Computed values

crystal & theory & remark & distance to the nearest Mo atom at the step's foot [angstrom] & QTAIM charge at the foot of the step [e] & unsigned Hirshfeld atomic spin moment at the foot of the step [μ_B] \\
\hline
Mo adatom at a close-packed step on Mo(110) with Ru at alternate step-edge sites & r²SCAN+rVV10 & the slab's magnetism may be an artefact; the added element's arrangement is assumed & 2.37 & -0.07 & 0.01 \\